Calculated properties

[DFT-r2SCAN] LiRe2O6 (lithium rhenium oxide) [P4_2/mnm]: magnetic moment = 0.00 μB per atom